Computed values

Pt3SSe9V2 in P3m1 by PBE+D3(BJ) → mean density of states in a window of roughly ±0.4 eV centred on EF 0.479 states/eV per atom, spin polarization P close to the Fermi level 63.51 %, largest local magnetic moment (spin contribution) 1.409 μ_B
S2SeZn3 in P3m1, under 1.5 GPa pressure by DFT-PBEsol → mh* (harmonic average over directions) 0.315 mₑ
Ge3Si in P-4m2 by GFN1-xTB (tight binding) → average volume per atom 23.7 Å³ per atom
CdI2-type MgBr2 in P-3m1, -1% biaxial strain in the (0001) plane by PET-MAD-S 1.6+D3(BJ) (machine-learned potential) → lowest Γ-point phonon frequency excluding acoustic modes (imaginary reported as negative) 97.80 cm^-1